DFT results

With DFT-PBEsol, we obtain for AgAl4 [R-3m] (-1.2% uniaxial strain along [1-100]) a density of states within about 0.2 eV of the Fermi energy of 0.333 states/eV per atom, a strain energy per atom of 0.446 meV/atom and a uniaxial normal stress (compression negative) of -0.862 GPa.
With DFT (r2SCAN), we obtain for Ge3S2Te4 [P3m1, #156] a density of states within about 0.2 eV of the Fermi energy of 0.617 states/eV per atom.
With DFT (r2SCAN), we obtain for La2ScO2 [I4/mmm] a density of states within about 0.2 eV of the Fermi energy of 1.417 states/eV per atom.
With HSE03, we obtain for NiAs-type beryllium telluride [P6_3/mmc, #194] (under 5 GPa) a density of states within about 0.2 eV of the Fermi energy of 0.114 states/eV per atom.
Calculations on Al2Ni3 [P4/mbm, #127] (under 6 GPa) with DFT-PBEsol yield a density of states within about 0.2 eV of the Fermi energy of 0.540 states/eV per atom.
With HSE12s, we obtain for Sc4La2Sb2S [Cm, #8] a density of states within about 0.2 eV of the Fermi energy of 0.716 states/eV per atom.
Calculations on AlTi2C MAX phase (under uniaxial strain of -1% in the [1-100] direction) with MS-PBEl yield a density of states within about 0.2 eV of the Fermi energy of 0.343 states/eV per atom, a strain energy per atom of 1.333 meV/atom and a uniaxial normal stress (compression negative) of -2.945 GPa.
Calculations on CuZn3S4 [P-43m, #215] (under uniaxial strain of +3% in the [111] direction, other dimensions fixed) with v2-sregTM yield a density of states within about 0.2 eV of the Fermi energy of 0.659 states/eV per atom.
Calculations on Bi4CuPd3Sr2 [P-4m2, #115] (under uniaxial strain of -0.8% in the [100] direction) with TM yield a density of states within about 0.2 eV of the Fermi energy of 0.458 states/eV per atom.
Calculations on Lu3O [P6_3/mcm, #193] ((10-10) biaxial strain, ε = +0.8%) with hybrid DFT (HSE06) yield a density of states within about 0.2 eV of the Fermi energy of 0.624 states/eV per atom, a strain energy per atom of 1.155 meV/atom and an average of the two in-plane principal stresses (tension taken as positive) of 1.078 GPa.
With hybrid DFT (HSE06), we obtain for RhZnSi2 [P4/nmm, #129] a density of states within about 0.2 eV of the Fermi energy of 0.248 states/eV per atom.
Calculations on TaPdF6 [Fm-3m, #225] (under 2 GPa) with SOGGA (remark: doubtful: the average over energy may be far from the value at the Fermi level itself, and can even change the other way) yield a density of states within about 0.2 eV of the Fermi energy of 0.937 states/eV per atom.